The reaction O-H* + Ru(chd)(CO)3 → O-Ru(CO)3(chd·H)* (Ru(chd)(CO)3 = tricarbonyl(1,3-cyclohexadiene)ruthenium) at a full inhibitor layer of trimethoxy(propyl)silane (bound by Si(nPr)(OMe)3 + H* → SiC5H13O2* + CH4O; 2.8 per nm²) on amorphous SiO2 with 4.1 OH per 100 Å² of surface (surface cell area 1.45 nm²) was studied in rev-vdW-DF2//r2SCAN+rVV10 (remark: not checked against measurements; from a constrained structure, not a true saddle; one patch of a glass that a learned potential made; the slab has a lower form), where its transition-state level, with the zero of energy at the separated reactants equals 5.56 eV, its activation barrier from the adsorbed state equals 6.09 eV and its E_TS(inhibited) − E_TS(uninhibited), each at its best site equals 5.60 eV.

The reaction O-H* + MoCl5 → O-MoCl4* + HCl at a full inhibitor layer of acetylacetone (enol) (bound by Hacac + OH* → C5H7O2* + H2O; 3.3 per nm²), less one molecule per cell, on amorphous HfO2 with 6.7 OH per 100 Å² of surface (surface cell area 1.19 nm²) was studied in HSE06-D3(BJ)//r2SCAN+rVV10 (remark: not checked against measurements; one patch of a glass that a learned potential made), where its transition-state level, with the zero of energy at the separated reactants equals -0.53 eV, its E_TS(inhibited) − E_TS(uninhibited), each at its best site equals 1.83 eV, its ΔE_rxn (separated reactants → adsorbed products) equals -1.69 eV and its overall energy change of reaction from isolated reactants to isolated products equals -1.63 eV.